Computed values

Ti$_2$CaS$_4$ [Imma] by PET-OMat-S (machine-learned potential) -> modulus of rigidity (Hill average) 30.55 GPa, Young's modulus (Voigt–Reuss–Hill average) 80.32 GPa, relative energy vs. the P2/m polymorph 180.0 meV per atom, ν (Hill average) 0.315, longitudinal sound velocity v$_l$ (polycrystalline) 6.225 km s⁻¹, shear sound speed (polycrystalline) 3.237 km s⁻¹
Pd$_2$CoSi$_6$ [Immm] by MACE-MPA-0 (machine-learned potential) -> modulus of rigidity (Hill average) 19.10 GPa, Young's modulus (Voigt–Reuss–Hill average) 54.86 GPa, ν (Hill average) 0.436, longitudinal sound velocity v$_l$ (polycrystalline) 5.602 km s⁻¹, shear sound speed (polycrystalline) 1.882 km s⁻¹, Debye temperature derived from elastic moduli 258.1 K
Ta$_2$ScYO$_8$ [P2] by MACE-MPA-0 (machine-learned potential) -> modulus of rigidity (Hill average) 53.10 GPa, Young's modulus (Voigt–Reuss–Hill average) 141.9 GPa, ν (Hill average) 0.337, longitudinal sound velocity v$_l$ (polycrystalline) 5.608 km s⁻¹, shear sound speed (polycrystalline) 2.784 km s⁻¹, Debye temperature derived from elastic moduli 399.8 K
AlLi$_2$Ti [Fm$\bar{3}$m] by SevenNet-l3i5 (machine-learned potential) -> modulus of rigidity (Hill average) 20.91 GPa, Young's modulus (Voigt–Reuss–Hill average) 52.49 GPa, single-crystal elastic constant C11 40.86 GPa, single-crystal elastic constant C12 33.11 GPa, single-crystal elastic constant C44 52.61 GPa, ν (Hill average) 0.255